Computed values

Sc<sub>6</sub>C<sub>2</sub>Se<sub>3</sub>S (C2/m, #12) by r2SCAN -> C46 12.9 GPa